Computed values

compound & system & theory & remark & BE(Zn 2p3/2) relative to E_vac of the surface prior to adsorption (single-line experimental calibration) [eV] \\
\hline
hydroxylated wurtzite ZnO(0001), with 5.6 bridging OH per nm² & surface Zn atom (bonded to 4 O; 1.2 Å below the adsorbate-free surface's top heavy atom; one of 4 alike) beside reacted Si2Cl6 (split into Cl5Si2 (on O) and Cl (on Zn)), coverage 0.92 per nm² & HSE06 ΔSCF on r2SCAN+rVV10 geometries & its lab check passed, but had no case like this; the slab has an unscreened polarization field; the slab's own field lowers the top's lines by roughly 0.2 eV against the substrate's; its calibration, in a metal, may not carry over; other products may be lower & 1024.50 \\